Computed values

Crystal, Space group, Method, Remark, Formation energy per atom [eV per atom]
orthorhombic VNb2TaC4, Pmmm, r2SCAN+D3(BJ)-ATM, -, -0.65
rhombohedral SrCdAsI, R-3m, DFT (LDA), doubtful: it includes the strain energy of another functional's geometry, -1.15
Sr2IrPtN2, Pmmm, DFT (LDA), -, -0.86
hexagonal MgTi4AlC2, P-6m2, MACE-MPA-0 (machine-learned potential), -, -0.62
La3BiO6, R-3, vdW-DF-cx, doubtful: it includes the strain energy of another functional's geometry, -3.01
rhombohedral ScAlCO, R-3m, MACE-MPA-0 (machine-learned potential), -, -1.77
CaGeF6, R-3, SevenNet-0 (machine-learned potential), -, -3.03
cubic NiIn2, Fm-3m, RPA@r2SCAN, -, -0.17